Computed values

Mg<sub>5</sub>CaN<sub>4</sub> (space group P6<sub>3</sub>/mmc)
functional: DFT (r2SCAN)
magnetization M: 0.00 μ_B/atom

LaBiIn2S6 (space group Pmn21)
functional: r2SCAN+rVV10
formation energy: -1.11 eV per atom